Computed values

H₂AlCoO₄ (#8)
functional: DFT-r2SCAN
remark: doubtful: it includes the strain energy of another functional's geometry
energy of mixing ΔE_mix (reference states: HCoO₂ and HAlO₂, both in space group Cmc21): 0.118 meV per atom